Calculated properties

Na3Pt4B2 (Amm2) (wavelength: 633, thickness: 10) was studied in DFT (PBEsol), where its CIE b* equals -10, its C*$_{ab}$ equals 10, its total solar absorptance of a smooth, flat surface equals 64 %, its daylight transmittance at a film thickness of 10 nm equals 51 %, its energy width of the hyperbolic regime equals 0.22 eV and its reflectance contrast between polarisations at 633 nm equals 20 points.

Within DFT (r2SCAN), Li$_{2}$Fe$_{3}$NiSi$_{2}$ (P$\bar{4}$m2) is found to have a volume per atom of 10.9 Å3/atom.

alpha-LiMgN (F$\bar{4}$3m) was studied in rev-vdW-DF2, where its volume per atom equals 10.3 Å3/atom.

Within derived from perturbation theory for the dielectric response (r²SCAN), KTlTe$_{2}$ (I4/mcm) is found to have a maximum refractive index n over all polarization directions of 3.68 and a mean Born dynamical charge on Tl of 3.37 e.

TlHCO2 (Cmcm) was studied in DFT (r2SCAN), where its ion-clamped dielectric constant equals 3.33, its lowest optical phonon frequency at Γ equals -50 cm⁻¹ and its maximum zone-center phonon frequency with LO-TO splitting equals 2901 cm⁻¹.

Within hybrid DFT (HSE06), KBiOSe (P4/nmm) is found to have a formation energy per atom of -0.97 eV per atom.

YCo$_{3}$B$_{2}$ (P6/mmm) was studied in DFT (r2SCAN), where its maximum local magnetic moment equals 0.62 μ_B, its net magnetization equals 0.00 T, its absolute spin polarisation at the Fermi level equals 0.0 % and its energy change from FM to the most stable non-FM ordering equals -16.2 meV per magnetic atom.

When AlAsO4 (P3121) is measured, the refractive index is 1.596 (trigonal, at 589.6 nm). alarsite (AlAsO$_{4}$) was studied in r²SCAN, of the electrons alone, at long wavelengths, where its refractive index n equals 1.602 and its Δn equals 0.014.

Tl$_{2}$Se$_{3}$ (C2/c) was studied in r²SCAN+rVV10, where its formation energy per atom equals -0.26 eV per atom.

ordered In$_{0.25}$Ga$_{0.5}$Al$_{0.25}$Se (P3m1) was studied in rev-vdW-DF2, where its formation energy per atom equals -0.57 eV per atom.

Within AMSET in r²SCAN with spin-orbit coupling, spinel CdAl2O4 (Fd-3m) (temperature: 300, carriers: holes, doping: 19) is found to have a thermoelectric power from AMSET for 10¹⁹ holes/cm³ at 300 K of 502 μV/K.

low-temperature LaIr$_{2}$Si$_{2}$ was studied in DFT (r2SCAN), where its minimum over directions of the r2SCAN phonon-limited resistivity ρ at 300 K equals 8.99 μΩ-cm, its ρ$_{max}$/ρ$_{min}$ over crystal directions in r2SCAN equals 2.8, its electrical resistivity due to phonon scattering at 77 K, calculated with Ziman's formula and the r2SCAN functional equals 2.26 μΩ-cm, its temperature coefficient of the phonon-limited resistivity at 300 K in r2SCAN equals 0.38 % per K, its τ$_{Drude}$ (300 K, r2SCAN) equals 18.3 fs and its intraband plasma energy at the r2SCAN level equals 4.13 eV.

Within r²SCAN+rVV10, KTi2As2H (P4/mmm) is found to have a formation energy per atom of -0.76 eV per atom.

Within DFT (r2SCAN), Cu3TaTe2Se2 (Cmm2) is found to have an ion-clamped dielectric constant of 7.52, a lowest optical phonon frequency at Γ of 67 cm⁻¹, a maximum zone-center phonon frequency with LO-TO splitting of 279 cm⁻¹ and a Pekar factor 1/ε$_{∞}$ − 1/ε_0 of 0.0048.

Within r²SCAN+D4, alpha-TeO$_{2}$ is found to have a lowest optical phonon frequency at Γ of 58 cm⁻¹, a maximum zone-center phonon frequency with LO-TO splitting of 802 cm⁻¹ and a smallest principal static dielectric constant of 20.29.

SrLa2Pb2As4 (P-3m1) was studied in r²SCAN+rVV10, where its formation energy per atom equals -1.14 eV per atom.